First-principles data

1. β-Si3N4(0001) with 6.0 Si-H and 6.0 NH per nm², reaction Si-H* + MoCl5 → Si-MoCl4* + HCl, 1.50 nm² cell: r2SCAN+rVV10 (remark: this method missed its lab check on barriers; an approximate top, which may be no true saddle) energy of the transition state with respect to the separated reactants 0.56 eV
2. clean (100) surface of copper, reaction [C4H9S]* + HfCl4 → Cl* + [C4H9S]HfCl3 at a full inhibitor layer of butanethiol (bound by BuSH → C4H9S* + ½ H2; 5.9 per nm²), less one molecule per cell,, surface cell area 1.01 nm²: rev-vdW-DF2//r2SCAN+rVV10 (remark: not checked against measurements; the reference layer relaxed to a lower form; the top may be a constrained point on the way into the layer) energy of the transition state with respect to the separated reactants 0.55 eV
3. clean (0001) surface of ruthenium, reaction Ru(tmm)(CO)3 → Ru(tmm)(CO)3* (between the inhibitors; Ru(tmm)(CO)3 = tricarbonyl(trimethylenemethane)ruthenium) at a full inhibitor layer of (tert-butyl)(dimethylamino)dimethylsilane (bound by SiMe2(tBu)(NMe2) → SiC8H20N* + ½ H2; 1.9 per nm²), surface cell area 1.57 nm²: r2SCAN+rVV10 (remark: not checked against measurements; the inhibitors move aside, over an unknown barrier; the top may be a constrained point on the way into the layer) energy of the transition state with respect to the separated reactants 0.80 eV, barrier height measured from the adsorbed state 1.42 eV
4. bare TiN(100), reaction [C2H2N3]* + Mo(CO)6 → [C2H2N3]Mo(CO)5* + CO at a full inhibitor layer of 1,2,4-triazole (bound by triazole → C2H2N3* + ½ H2; 5.6 per nm²), 1.78 nm² cell: optB88-vdW//r2SCAN+rVV10 (remark: not checked against measurements; from a constrained structure, not a true saddle) energy of the transition state with respect to the separated reactants 0.43 eV, barrier height measured from the adsorbed state 1.17 eV